DFT results

Crystal  Case  Method  Remark  E<sub>ads</sub> of the molecule (negative = bound) [eV]
bare W(110)  Mo(CO)6 adsorbed on a full inhibitor layer of 1-hexyne (bound by BuCCH → C6H9* + ½ H2; 5.4 per nm²), 1.48 nm² cell  optB88-vdW//r2SCAN+rVV10  not checked against measurements  -0.59
amorphous SiO2 with 4.1 OH per nm²  (cyclopentadienyl)trimethoxohafnium adsorbed on a full inhibitor layer of (dimethylamino)trimethylsilane (bound by SiMe3(NMe2) + H* → SiC3H9* + C2H7N; 2.8 per nm²), less one molecule per cell,, 1.45 nm² cell  optB88-vdW//r2SCAN+rVV10  not checked against measurements; one patch of a glass that a learned potential made; the slab has a lower form  -0.98
clean (0001) surface of ruthenium  HfCl4 adsorbed on a full inhibitor layer of hexafluoroacetylacetone (enol) (bound by Hhfac → C5HO2F6* + ½ H2; 2.5 per nm²), less one molecule per cell,, 1.57 nm² supercell  optB88-vdW//r2SCAN+rVV10  not checked against measurements  -2.39
a-Si<sub>3</sub>N<sub>4</sub> with 4.3 NH<sub>2</sub>/nm² and 4.3 NH/nm²  tricarbonyl(trimethylenemethane)ruthenium adsorbed on a full inhibitor layer of 1,2,4-triazole (bound by triazole + NH2* → C2H2N3* + NH3; 3.4 per nm²), less one molecule per cell,, 1.16 nm² supercell  HSE06-D3(BJ)//r2SCAN+rVV10  not checked against measurements; one patch of a glass that a learned potential made; the slab has a lower form  -0.80